When polar orthorhombic (Pca21) HfO2 with Gd on 6.25% of the cation sites and Nb on 6.25% of the cation sites (stress-free, one quasi-random Hf28Gd2Nb2O64 cell, uniform polarization reversal with oxygen crossing the cation planes, through Pbcm) is calculated with PBEsol (remark: not checked against measurements), the switching barrier is 154.5 meV per formula unit, the energy of the reversed state relative to the start, with the dopants left in place is 1.3 meV per formula unit and the spontaneous polarization (half the charge switched along c) is 67.4 μC/cm².
We ran r²SCAN on an interstitial O2 molecule in amorphous In2O3 (at a site beside a void where it rests at charge 0 as a triplet O2 molecule, with O bonded to no metal, and O bonded to no metal, Fermi level at the conduction band minimum, against O2 gas) (remark: a learned potential made the glass; not checked against measurements, and a related check on crystals missed; without dispersion; one site in one model) and found that its formation energy (charge 0) is 0.60 eV and its formation energy (charge -1) is 1.12 eV.
We ran transition-state theory on r²SCAN+rVV10 (no better than guessing on published processes) on the initial uptake of HfCl4 after the inhibitor 1,3-dimethylimidazol-2-ylidene (100 Pa; a layer with a one-molecule gap in each cell wherever it stays) on bare W(110) versus amorphous Si₃N₄ with 4.3 NH₂ and 4.3 NH per nm² (precursor supplied at 10 Pa) (remark: this method missed its lab check on sticking probabilities; first steps on ideal surfaces, not a film's selectivity; one patch of a glass that a learned potential made; the slab has a lower form; this approach missed its lab check on selectivity; uptake on Si3N4 may be too high; uptake on W(110) may be too high) and found that its log10 of the uptake rate on W(110) over that on Si3N4 (150 °C) is 0.0, its log10 of the uptake rate on W(110) over that on Si3N4 (250 °C) is 0.0 and its log10 of the uptake rate on W(110) over that on Si3N4 (350 °C) is 0.0.
When the aluminum vacancy adjacent to chlorine replacing oxygen in α-aluminum(III) oxide in R-3c (charge +1, spin 1/2, about C1 symmetry, nucleus: O with 3 Al at 1.78 to 1.87 Å, 4.3 Å from the atom with the most spin) is calculated with DD-PBE0 on HSE06 geometries (remark: the ground state is unsure), the isotropic ¹⁷O hyperfine coupling a is -5.66 MHz, the axial ¹⁷O hyperfine coupling b (A∥ = a + 2b) is -3.13 MHz, the quadrupole coupling eQVzz/h of ¹⁷O is 3.94 MHz and the net spin on the atom (in its Voronoi cell) is 0.017 electrons.
We ran HSE06 on r²SCAN geometries on an O atom (bonded to 1 In, 1 Ga and 2 Zn; 3.45 Å from the defect) at interstitial H (charge -1; as H on metal; nearest metals Ga at 1.5 Å, Ga at 2.3 Å, Zn at 2.5 Å, Zn at 3.0 Å and Ga at 3.1 Å) in amorphous In-Ga-Zn oxide (In:Ga:Zn = 1:1:4) (remark: such values missed their lab check; a learned potential made the glass; usually not the lowest form at this charge) and found that its quadrupole coupling C_Q of ¹⁷O is 2.47 MHz.
When an interstitial iron atom adjacent to a boron substitutional in elemental silicon-I (C3v-symmetric defect, net charge 0) is calculated with PBEsol at r²SCAN's lattice (remark: further local modes may be missing), the mean distance from B to 4 Si neighbours (for the defect's B, 64-site cell, one k-point) is 2.099 Å.
When an O atom (neighbours Ga at 1.88 Å (which has 4 O), In at 2.13 Å (5 O), In at 2.20 Å (5 O), In at 2.59 Å (4 O); 2.74 Å from the defect) at an O vacancy (charge 0; the missing O was bonded to 2 In and 1 Zn; nearest metals In at 2.0 Å, Zn at 2.1 Å, In at 2.6 Å, In at 2.7 Å and Ga at 3.4 Å) in amorphous In-Ga-Zn-O (In:Ga:Zn = 3:1:1) is calculated with HSE06 on r²SCAN geometries (remark: such values missed their lab check; a learned potential made the glass; it may ionize in a larger cell), the quadrupole coupling C_Q of ¹⁷O is 2.94 MHz and the field-gradient asymmetry η is 0.37.
When an O atom (bonded to 4 In at 2.12 to 2.52 Å) in amorphous In-Ga-Zn oxide (In:Ga:Zn = 10:1:1) (defect-free, quenched sample 4) is calculated with r²SCAN with semicore states (remark: such values missed their lab check; a learned potential made the glass), the quadrupole coupling C_Q of ¹⁷O is 1.21 MHz.
When the reaction MoCp2H2 → MoH(C5H5)2* + H* (MoCp2H2 = bis(cyclopentadienyl)dihydridomolybdenum) on bare Co(0001) (0.84 nm² cell, gas at 10 Pa) is calculated with transition-state theory on optB88-vdW//r²SCAN+rVV10 (remark: r2SCAN+rVV10 missed its lab check on sticking probabilities; crowded by its periodic images; the adsorbed molecule has a nearly broken bond), the Arrhenius activation energy of the reaction from the adsorbed state (250 °C) is 0.41 eV and the log10 of the rate constant of the reaction from the adsorbed state in s⁻¹ (250 °C) is 8.9.
We ran HSE06-D3(BJ)//r²SCAN+rVV10 on the etch step (*Ge)SiF3 + F(g) → *Ge• + SiF4(g) (F• breaking the last Si-Ge back bond, from the Si side; once the site has reacted with 2 F2) on Si0.5Ge0.5(100)-(2×1), with one F on each dimer atom (at a site where one Si atom starts bonded to F at 1.56, F at 1.59, F at 1.59, Ge at 2.36 Å, 1.22 nm² cell) (remark: not checked against measurements; its electronic state is in doubt; one random arrangement of the alloy) and found that its reaction energy (from the separated reactants to the adsorbed products, before desorption) is -4.68 eV and its desorption energy of the gaseous product is 0.48 eV.
When Cl at the Σ3 (112)[1-10] symmetric tilt grain boundary in fcc Cu (one solute atom per 0.63 nm²) is calculated with RPBE (remark: the same calculation in r2SCAN missed its lab check), the segregation energy from a substitutional site in bulk Cu (negative if bound) (most stable site) is -0.55 eV.
We ran rev-vdW-DF2 on the Mo_3 cluster on α-cristobalite SiO₂(101) (2.4 OSiMe3/nm², 2.4 OH/nm²) (unreacted with the surface) (remark: the same calculation in r2SCAN+rVV10 missed its lab check; may include a change of the surface itself; an atom lies within the surface; rests on an intact structure that is metastable against reacting with the surface; the program warned about an electronic state; the flat form isn't level) and found that its energy of the heaped or upright form less the flat-lying form is -0.58 eV.
When a surface Al atom (bonded to 6 Al, and to C of the adsorbate; 0.6 Å above the adsorbate-free surface's top heavy atom) beside reacted ZnEt2 (split into C2H5Zn (on Al) and C2H5 (on Al)) on bare Al(111) (coverage 0.91 per nm²) is calculated with RPBE ΔSCF on r²SCAN+rVV10 geometries (remark: its lab check passed, but had no case like this; other products may be lower), the core-level Al 2p3/2 binding energy (from the Fermi level, calibrated to one measured line) is 72.56 eV and the core-level Al 2p3/2 binding-energy shift (relative to the substrate's own line) is -0.08 eV.
We ran r²SCAN+rVV10 on Ta(NtBu)(NEt2)3 adsorbed on β-Si3N4(0001) with 6.0 NH2 and 6.0 NH per nm² (coverage 0.67 per nm², intact) and found that its shortest nonbonded distance from adsorbate H to surface H is 2.09 Å and its largest change in Ta-N bond length on adsorption is 0.012 Å.
We ran HSE06 on r²SCAN+rVV10 geometries on zb-AlN:Zn,V with Zn on 25% and V on 12.5% of cation sites (relaxed lattice parameters and positions (zero stress), one Al₃₀Zn₁₂V₆N₄₈ SQS, no configurational averaging) (remark: this method missed its lab check) and found that its calculated band gap (counting any defect levels) is 1.27 eV.
We ran PBEsol (partly with r²SCAN force constants) + T-matrix and Boltzmann transport on an Er-for-C substitution in 4H-SiC in P63mc (4H structure, erbium shifted off the quasicubic carbon site to an interstitial-like position next to the vacancy, 1×10²⁰ defects per cm³ in the +3 charge state, ignoring scattering by free carriers) (remark: the same calculation in r2SCAN missed its lab check on dopants that give free carriers; the defect's scattering is probably a little low; from a small supercell, whose images affect the defect strongly; sensitive to a small gap between the defect's levels) and found that its mean phonon-defect scattering rate (2 THz) is 17 ns⁻¹, its mean phonon-defect scattering rate (3 THz) is 230 ns⁻¹, its mean phonon-defect scattering rate (4 THz) is 280 ns⁻¹, its mean phonon-defect scattering rate (6 THz) is 130 ns⁻¹, its mean phonon-defect scattering rate (8 THz) is 240 ns⁻¹ and its mean phonon-defect scattering rate (12 THz) is 240 ns⁻¹.
When Al3V in I4/mmm (stoichiometric crystal, D022 structure) is calculated with RPBE + transition-state theory with r²SCAN vibrations (remark: the same calculation in r2SCAN missed its lab check on diffusion in compounds; uses lower magnetic states in which it wasn't relaxed; a lower path may exist), the Arrhenius activation energy at 300 °C of the net-transport (not tracer) diffusivity of whole formula units (in the basal plane) is 3.61 eV, the log10 of the net-transport (not tracer) diffusivity of whole formula units in cm²/s at 100 °C (in the basal plane) is -48.3, the log10 of the net-transport (not tracer) diffusivity of whole formula units in cm²/s at 300 °C (in the basal plane) is -31.3 and the log10 of the net-transport (not tracer) diffusivity of whole formula units in cm²/s at 400 °C (in the basal plane) is -26.6.
When F_O in amorphous In-Ga-Zn-O (In:Ga:Zn = 3:1:2) (Fermi level at Ec, reference states 1/2 F₂ and 1/2 O₂, first shell of the O site before defect formation: Ga 1.85 Å, Zn 2.02 Å, Zn 2.05 Å, In 2.11 Å) is calculated with HSE06 (remark: a learned potential made the glass; not checked against measurements; one site in one model), the formation energy (charge +1) is -0.84 eV.
When CF adsorbed on bare Ge(100), with buckled dimers (p(2×2)) (coverage 0.78 per nm², reacted: its C on 2 Ge, inserted into a surface bond, and in the surface 1 Ge-Ge bond opened) is calculated with rev-vdW-DF2//r²SCAN+rVV10 (remark: the same calculation in r2SCAN+rVV10 missed its lab check; other products may be lower), the reactive adsorption energy from the gas (negative if exothermic) is -2.80 eV.
When an O atom (bonded to 2 In and 2 Zn at 2.04 to 2.10 Å) in a-InGaZnO₄ at a low density of 5.53 g/cm³ (defect-free, melt-quenched sample 3) is calculated with HSE06 on r²SCAN geometries (remark: such values missed their lab check; a learned potential made the glass), the quadrupole coupling C_Q of ¹⁷O is 4.70 MHz.
We ran harmonic transition-state theory on r²SCAN+rVV10//rev-vdW-DF2 on CH₂CHCHCO* + O* -> CHCHCHCO* + OH* on Rh (111) (remark: the same calculation in rev-vdW-DF2 missed its lab check on barriers; the slab's lower magnetic state isn't used) and found that its log10 of the forward rate constant in s⁻¹ (200 °C, per site at unit coverages) is -2.8, its log10 of the forward rate constant in s⁻¹ (300 °C, per site at unit coverages) is 0.0, its log10 of the forward rate constant in s⁻¹ (400 °C, per site at unit coverages) is 2.0 and its log10 of the backward rate constant in s⁻¹ (300 °C, per site at unit coverages) is 1.2.
When gaseous Zn(OH)(hfac) (name: (hexafluoroacetylacetonato)(hydroxo)zinc) is calculated with r²SCAN-D4//ωB97X-D3(BJ) (remark: not checked against measurements), the vertical ionization energy is 9.70 eV, the adiabatic ionization energy is 9.66 eV, the vertical electron affinity is 1.53 eV, the adiabatic electron affinity is 2.13 eV and the anion vertical detachment energy is 2.45 eV.
When one Ir atom on free-standing pristine graphene, at 4% biaxial tension is calculated with HSE06+rVV10 on r²SCAN+rVV10 geometries (remark: not checked against measurements), the barrier to pass through the sheet from where it lands is 4.85 eV.
When the gas-phase reaction Mg(dmamp)2 → Mg(dmamp) + dmamp (dmamp: 1-dimethylamino-2-methyl-2-propoxo) is calculated with a collision-limit estimate on PBE0-D3(BJ) (remark: not checked against measurements), the log10 of an upper bound on the high-pressure rate constant in s⁻¹ (200 °C) is -28.7, the log10 of an upper bound on the high-pressure rate constant in s⁻¹ (300 °C) is -19.8 and the log10 of an upper bound on the high-pressure rate constant in s⁻¹ (400 °C) is -13.6.